Simulation summary

r²SCAN run on MnCo2In in Fm-3m, No. 225 finished: magnetic moment = 1.47 μ_B/atom
GAM run on Ru6CoAg in Pm-3, No. 200 (remark: doubtful) finished: magnetic moment = 0.64 μ_B/atom
PBEsol0 run on Sr2UNiO6 in Fm-3m, No. 225 finished: magnetic moment = 0.20 μ_B/atom
r²SCAN run on V3Se4 in P-1, No. 2, [001] axis strained uniaxially by +1.5% (remark: doubtful: it relaxed to a cell whose proportions differ from the given one's by over 8%) finished: magnetic moment = 0.57 μ_B/atom
r²SCAN run on nickel tungstate in P2/c, No. 13 (remark: not the ground state) finished: magnetic moment = 0.33 μ_B/atom
HSE run on MoRhCoCu in F-43m, No. 216 (remark: not the ground state) finished: magnetic moment = 0.27 μ_B/atom
WC run on TiFePd2 in I4/mmm (remark: doubtful) finished: magnetic moment = 0.59 μ_B/atom
GGA-PBEsol run on Zr4CrC2N3 in I4mm, No. 107 (remark: not the ground state) finished: magnetic moment = 0.20 μ_B/atom
PBEsol+SOC run on PuRh2Si2 in I4/mmm, No. 139, biaxially strained by +3% in the (100) plane (remark: not the ground state) finished: magnetic moment = 0.97 μ_B/atom
BEEF-vdW run on IrPt4Ni3 in I4/mmm, No. 139 finished: magnetic moment = 0.36 μ_B/atom
MGGAC run on TaMnIr2 in Pmmm, No. 47, external pressure of 2 GPa (remark: not the ground state; doubtful: the run may have ended in a false, metastable or unconverged electronic or spin state) finished: magnetic moment = 0.04 μ_B/atom
MS-B86bl run on Np2Pd2In in P4/mbm, No. 127 (remark: not the ground state) finished: magnetic moment = 1.53 μ_B/atom
r²SCAN run on WCo3 in P-6m2, No. 187 finished: magnetic moment = 1.22 μ_B/atom
GGA-PBEsol run on CsMnVCl6 in P312, No. 149 finished: magnetic moment = 0.78 μ_B/atom
PBEsol+SOC run on cubic Laves phase uranium dialuminide, uniaxial strain ∥ [001]: +3%, transverse dimensions constant finished: magnetic moment = 0.70 μ_B/atom
rVV10 run on HfZrVTe6 in R3, No. 146 finished: magnetic moment = 0.18 μ_B/atom
HSE run on KIn2TiCl6 in R3, -3% uniaxial strain along [1-100] finished: magnetic moment = 0.10 μ_B/atom
revTPSS run on Rb2MnBr4 in Fmmm, +2% uniaxial strain along [001] finished: magnetic moment = 0.00 μ_B/atom
r²SCAN run on triiron boride in I-42m, No. 121, biaxially strained by -3.6% in the (100) plane finished: magnetic moment = 1.62 μ_B/atom
r²SCAN run on Hf3NiCo2 in P-3m1, No. 164 finished: magnetic moment = 0.18 μ_B/atom
optPBE-vdW run on Ni5Ge in Cmme, No. 67, ferromagnetic finished: magnetic moment = 0.09 μ_B/atom
PBE0 run on EuHCl in P4/nmm finished: magnetic moment = 2.33 μ_B/atom
SOGGA run on MoMnSe4 in C2/m, No. 12 finished: magnetic moment = 0.33 μ_B/atom
LDA run on ordered MnSe0.2Te0.8 in I-4m2, No. 119, with the lattice vectors of Cd5SeTe4 finished: magnetic moment = 2.50 μ_B/atom
vdW-DF2 run on MnFe3PtNi3 in Imm2, No. 44, biaxially strained by -0.5% in the (001) plane finished: magnetic moment = 1.57 μ_B/atom
LDA (VWN) run on Mg2GdCu in I4/mmm, No. 139 finished: magnetic moment = 0.00 μ_B/atom
HSE06+D3(BJ) run on C2CuN2Se2 in P21/c, No. 14, with the lattice vectors of C2HgN2Se2 finished: magnetic moment = 0.14 μ_B/atom
r²SCAN run on Fe2MnPd in Fm-3m, No. 225, external pressure of 5 GPa finished: magnetic moment = 2.49 μ_B/atom
rev-vdW-DF2 run on CuPdSn2S6 in Cm finished: magnetic moment = 0.07 μ_B/atom
LDA run on UZn2Ge2 in I4/mmm, No. 139 finished: magnetic moment = 0.44 μ_B/atom
HSE run on ordered Ni2Sn0.5Si0.5O4 in F-43m, No. 216, spin-parallel state finished: magnetic moment = 0.57 μ_B/atom
r2SCAN-L run on CaNiO2 in P4/mmm, No. 123, external pressure of 4 GPa (remark: doubtful) finished: magnetic moment = 0.06 μ_B/atom